- HfTa3 in Fm-3m: SevenNet-l3i5 (machine-learned potential) volume 19.2 Å³ per atom